{"formula": "single Nb atom on unsupported 1H-phase WS₂ monolayer with one substitutional O at an upper-face S site", "case": "TS for passing through the sheet", "xc": "r2SCAN+rVV10", "shortest Nb-W distance [Å]": 2.53, "energy cost of deforming the sheet [eV]": 8.58}